Computed values

Within r2SCAN meta-GGA, an O atom (bonded to 4 In; 3.66 Å from the defect) at an O vacancy (charge +2; the missing O was bonded to 4 In; nearest metals In at 2.3 Å, In at 2.5 Å, In at 2.5 Å, In at 3.1 Å and In at 3.6 Å) in amorphous In-Ga-Zn oxide (In:Ga:Zn = 10:1:1) (remark: such values missed their lab check; a learned potential made the glass) is found to have a quadrupole coupling C_Q of ¹⁷O of -1.43 MHz and a field-gradient asymmetry η of 0.38.

Within LAK on r2SCAN geometries, an O atom (bonded to 3 In; 3.11 Å from the defect) (the higher in coupling of 2 such) at an O vacancy with one H 2.6 Å away (charge -1; as H on metal; the missing O was bonded to 1 In, 1 Ga and 1 Zn; the metals nearest to the vacant site are In at 1.5 Å, Ga at 1.6 Å, Ga at 2.6 Å, Ga at 3.5 Å and Ga at 3.6 Å) in amorphous InGaZnO4 (remark: such values missed their lab check; a learned potential made the glass; the structure isn't a minimum in HSE06; metals trap two of the electrons, and in HSE06 such forms are almost never as stable as charge +1) is found to have a quadrupole coupling C_Q of ¹⁷O of 4.66 MHz.

Within LAK on r2SCAN geometries, an O atom (bonded to 1 In and 2 Ga; 3.09 Å from the defect) at an O vacancy holding one H (charge -1; as H on metal; the missing O was bonded to 2 In and 1 Ga; nearest metals In at 1.6 Å, Ga at 1.8 Å, In at 2.5 Å, Ga at 3.1 Å and Ga at 3.3 Å) in amorphous indium-gallium oxide (1:2 In:Ga) (remark: such values missed their lab check; a learned potential made the glass; metals trap two of the electrons, and in HSE06 such forms are almost never as stable as charge +1) is found to have a quadrupole coupling C_Q of ¹⁷O of 4.11 MHz.

An O atom (bonded to 3 In and 1 Zn; 3.70 Å from the defect) at an O vacancy (charge +2; the missing O was bonded to 2 In and 1 Zn; nearest metals Zn at 2.1 Å, In at 2.5 Å, In at 2.5 Å, Zn at 2.6 Å and In at 3.4 Å) in amorphous In-Zn oxide (In:Zn = 5:1) was studied in LAK on r2SCAN geometries (remark: such values missed their lab check; a learned potential made the glass), where its quadrupole coupling C_Q of ¹⁷O equals 2.54 MHz.